Ba₂GaNbO₆ (barium gallium niobium oxide) (No. 225) / r²SCAN / volume per atom 13 Å³ per atom
TaS₂ (tantalum disulphide) (No. 166), -2.4% axial strain in the [1-100] direction / optPBE-vdW / N(E) within ~0.2 eV of E_F 0.514 states/eV per atom / average Fermi velocity 5.104 10⁵ m/s / strain energy E_s 5.699 meV/atom / axial stress under uniaxial loading (tensile positive) -3.663 GPa
Ba₂ZrPbO₆ (barium zirconium lead oxide) (No. 225) / TM / volume per atom 15 Å³ per atom
β-moly disilicide, sheared by +1.8% between the [1-100] and [0001] axes / HSE06 / calculated min. direct gap 1.113 eV / strain energy E_s 2.193 meV/atom / shear stress σ_s 2.963 GPa
BeZnCd₄Te₆ (beryllium zinc cadmium telluride) (No. 8) / GW (G₀W₀@r²SCAN) / calculated E_g 2.2 eV
Ni₂Ag₅ intermetallic (No. 12) / PBEsol / Debye temperature from elastic constants 263.8 K
LaY₃C₈ (lanthanum yttrium carbide) (No. 71) / r²SCAN / N(E) within ~0.4 eV of E_F 0.277 states/eV per atom / maximum phonon frequency at Γ (simulation cell) 1703 1/cm / formation energy referenced to the I4/mmm phases of YC₂ and LaC₂ 30.46 meV/atom
CsK3H4 (I4/mmm), +2.4% biaxial strain in the (001) plane / TASK / calculated min. direct gap 5.327 eV